First-principles data

Calculations on monoclinic C3 Ge3 Si4 Sn2 (#8) (biaxially strained by -2.4% in the (010) plane) with DFT (r2SCAN) yield a calculated band gap of 0.00 eV.

Calculations on orthorhombic B1 Fe1 Ni1 (#69) with RPBE yield a net moment of 0.65 μB/atom.